{"compound": "magnesium diffusion along the (10-12)[1-210] symmetric tilt grain boundary in hexagonal close-packed ruthenium", "method": "PBEsol", "remark": "the same calculation in r2SCAN missed its lab check", "E_segr vs the solute in its ground-state site in bulk Ru (<0 = bound) [eV]": -0.62}